Simulation summary

La5Ir2 (C2/c) was studied in r2SCAN (remark: the magnetic order is undecided), where its largest site-resolved magnetic moment equals 0.04 μ_B, its spontaneous magnetization equals 0.02 T, its Fermi-level spin polarization magnitude equals 6 % and its energy of the lowest non-ferromagnetic order relative to the ferromagnetic state equals 3 meV per magnetic atom.